Task: estimate the DFT (r2SCAN) result for a (101̄2)-oriented surface of VS (vanadium(II) sulfide) (space group P6₃/mmc) (top layer S, then 2 V, from the bulk band edges).
Answer: ionisation energy 4.25 eV

Task: estimate the DFT (r2SCAN) result for a (101̄0)-oriented surface of Rb₂PtC₂ (space group P3̄m1) (top layer Rb, then PtC₂, from the bulk band edges) (remark: The ionisation energy lies outside the usual range, so it may be wrong).
Answer: electron affinity (EA) 0.52 eV

Q: What does DFT (r2SCAN) give for the (51-1) surface of Fe10Si (space group C2/m) (ending in Fe10Si over Fe10Si)?
A: The directionally averaged tensile surface stress is 1.6 N/m.

Q: What does DFT (r2SCAN) give for a (0001)-oriented surface of Pd₃B (space group P6₃22) (top layer a half-occupied layer of B, then 3 Pd)?
A: The B surface-atom displacement along the outward normal, referenced to the slab center is -2.23 angstrom.

Task: estimate the r2SCAN+rVV10 result for a (110)-oriented surface of BaSrSnSe₄ (space group Ama2) (top layer Se, then Se and Se).
Answer: directionally averaged tensile surface stress 0.5 N/m

Task: estimate the DFT (r2SCAN) result for a (0001)-oriented surface of Zr₃RhPd₂Al₃ (space group P6̄2m) (top layer Pd₂Al₃, then Zr₃Rh).
Answer: work function Φ 4.28 eV

Q: What does DFT (r2SCAN) give for a (0001)-oriented surface of Y₁₀IrAl₃ (space group P6₃/mmc) (top layer Y, then 3 Y and, on the other side, top layer 3 Y, then Y₃IrAl₃)?
A: The γ_avg is 1.23 J/m^2 and the directionally averaged mean tensile surface stress f is 0.9 N/m.

Q: What does r2SCAN with HSE06 band edges give for Sr-site Fe in SrSiN₂ (space group P2₁/c) (at the allowed chemical potentials that minimize its formation energy)?
A: The ΔHf (EF = E_VBM + Eg/2) is 2.77 eV.

Q: What does r2SCAN with HSE06 band edges give for a vacant Cu site in CuGeAsS (space group R3m)?
A: The acceptor ionization energy (1-/0) is 0.07 eV and the (1-/0) thermodynamic transition level below the conduction band edge is 0.32 eV.

Q: What does r2SCAN with HSE06 band edges give for the Sr self-interstitial in Sr₃Ga₂O₆ (space group I4/mmm) (remark: further charges may be stable)?
A: The (1+/2+) thermodynamic transition level above the valence band edge is 2.76 eV, the (1+/2+) thermodynamic transition level below the conduction band edge is 0.09 eV, the (0/1+) thermodynamic transition level above the valence band edge is 2.83 eV and the donor ionization energy (0/1+) is 0.02 eV.

Q: What does DFT (r2SCAN) give for the (112) surface of CaCu2F8 (space group I422) (ending in F over 2 F, from the bulk band edges)?
A: The electron affinity (EA) is 7.74 eV.

Task: estimate the DFT (r2SCAN) result for a (101̄1)-oriented surface of ScMgAu₂Si₂ (space group P6̄m2) (top layer a half-occupied layer of Au, then Si and, on the other side, top layer a half-occupied layer of Au, then Sc).
Answer: γ_avg 1.31 J/m^2 and directionally averaged mean tensile surface stress f 0.2 N/m

Q: What does r2SCAN+rVV10 with HSE06 band edges give for Sb-site Al in Sb₂S₃ (diantimony trisulfide) (space group C2/m) (site multiplicity 4, Wyckoff letter i, coordinates 0.25, 0, 0.68) (remark: further charges may be stable)?
A: The (2-/0) thermodynamic transition level above the valence band edge is 1.20 eV and the (2-/0) thermodynamic transition level below the conduction band edge is 0.57 eV.

Task: estimate the r2SCAN+rVV10 result for Nb₂RhTe₆ (space group C2/m).
Answer: E_exf per unit area 31.1 meV/Å^2, exfoliation energy 128 meV/atom, exfoliation energy from a more stable stacking 31.4 meV/Å^2, Fermi-level DOS of the isolated layer 0.63 per eV per atom and monolayer WF 5.22 eV

Q: What does r2SCAN+U give for the (10-1) surface of BaV4O9 (space group P2/c) (ending in O over O)?
A: The surface energy γ is 0.94 J/m^2.

Q: What does PBE0 give for Hf-site Mg adjacent to Hf-site Sc in ordered Hf₀.₅Zr₀.₅O₂ (space group Pc) (ordered alloy structure) (remark: the host may rearrange around Mg_Hf(0))?
A: The association energy (Mg_Hf⁰ + Sc_Hf¹⁻ -> (Mg_Hf–Sc_Hf)¹⁻, > 0 is attractive) is 0.98 eV.